Simulation summary

* Ni2Al3 (space group P-3m1, trigonal): r2SCAN ⟨q_Bader⟩ (Ni) -2.75 e, ⟨q_Bader⟩ (Al) 1.83 e